First-principles data

Q: What does PBEsol+DMFT at 600 K give for monoclinic MnSbF8 [C2, monoclinic] (double counting: following, kelvin: 600)?
A: The magnetic-ion share of the DMFT DOS at the gap edge where that share is smaller (0 if gapless or if a wide band sets the gap) is 56 %.

Q: What does r2SCAN give for ThWOs2 [R-3m]?
A: The shear modulus G is 59 GPa and the Young modulus is 164 GPa.

Task: estimate the r²SCAN+U result for monoclinic MgFeF6 (magnesium iron fluoride) [C2/c, monoclinic].
Answer: volume expansion upon Li insertion 2.2 %, average open-circuit voltage (OCV) for Li insertion 6.56 V, mean binding energy of lithium atoms occupying interstitial voids 6.56 eV per atom, incorporated Li content x (atoms/f.u.) 0.5 and energy above competing phases after full Li insertion 39 meV per atom

Task: estimate the r²SCAN+rVV10 result for K2NiF4 [I4/mmm].
Answer: shear modulus G 27 GPa and Young modulus 71 GPa